SrSiO3 [P-1]
functional: G0W0 from r²SCAN, before the exciton
calculated QP gap E_g (G₀W₀, no e–h interaction): 7.56 eV

K2Zr2O5 [Pnna]
functional: G0W0 from r²SCAN, before the exciton
calculated QP gap E_g (G₀W₀, no e–h interaction): 6.34 eV

Al2BeSiN4 [I-42m]
functional: G0W0 from r²SCAN, before the exciton
calculated QP gap E_g (G₀W₀, no e–h interaction): 5.51 eV

chalcopyrite LiInSe2 [I-42d]
functional: G0W0 from r²SCAN, before the exciton
calculated QP gap E_g (G₀W₀, no e–h interaction): 3.10 eV

beta-CaSiO3 [P-1]
functional: G0W0 from r²SCAN, before the exciton
calculated QP gap E_g (G₀W₀, no e–h interaction): 8.07 eV

C7H4OClF [P21/c]
functional: G0W0 from r²SCAN, before the exciton
calculated QP gap E_g (G₀W₀, no e–h interaction): 5.94 eV

ZnAl2Se2S2 [C2]
functional: G0W0 from r²SCAN, before the exciton
calculated QP gap E_g (G₀W₀, no e–h interaction): 4.22 eV

MgSiO3 [P-1]
functional: G0W0 from r²SCAN, before the exciton
calculated QP gap E_g (G₀W₀, no e–h interaction): 7.84 eV